Simulation summary

- NbBi<sub>2</sub>Y<sub>4</sub>SbSe<sub>14</sub> [C2/m, No. 12]: LDA (remark: doubtful: it includes the strain energy of another functional's geometry) formation energy per atom -0.85 eV atom⁻¹
- AlGa<sub>2</sub>BAs<sub>4</sub> [Pm, No. 6]: MACE-MPA-0 (machine-learned potential) formation energy per atom -0.15 eV atom⁻¹
- LaAs3O8 [Cm]: MACE-MPA-0 (machine-learned potential) formation energy per atom -1.71 eV atom⁻¹
- SnHfO<sub>2</sub> [P321, No. 150]: PBE (remark: doubtful: it includes the strain energy of another functional's geometry) formation energy per atom -1.57 eV atom⁻¹
- ordered GaSe<sub>0.75</sub>S<sub>0.25</sub> [P3m1, No. 156], P3m1 atomic arrangement with 0% mixed pairs: PBEsol+D3 (remark: doubtful: it includes the strain energy of another functional's geometry) formation energy per atom -0.64 eV atom⁻¹
- SnBiAuPd<sub>3</sub> [P3m1, No. 156]: PBE formation energy per atom -0.27 eV atom⁻¹
- AlTiO3 [P3m1]: PBE (remark: doubtful: it includes the strain energy of another functional's geometry) formation energy per atom -2.75 eV atom⁻¹
- NbLaSn<sub>2</sub>O<sub>6</sub> [P4/mmm, No. 123]: PBEsol (remark: doubtful: it includes the strain energy of another functional's geometry) formation energy per atom -1.78 eV atom⁻¹
- LiCd<sub>2</sub>Ge [F-43m, No. 216]: PBEsol formation energy per atom -0.06 eV atom⁻¹
- Ba2SrSn3O9 [Cmmm]: MACE-MPA-0+D3(BJ) (machine-learned potential) formation energy per atom -2.46 eV atom⁻¹
- MoWS<sub>2</sub>Se<sub>2</sub> [P-6m2, No. 187]: PBEsol+D3(BJ)-ATM formation energy per atom -0.86 eV atom⁻¹
- Chevrel-phase TlMo<sub>6</sub>S<sub>8</sub>: vdW-DF-cx formation energy per atom -0.83 eV atom⁻¹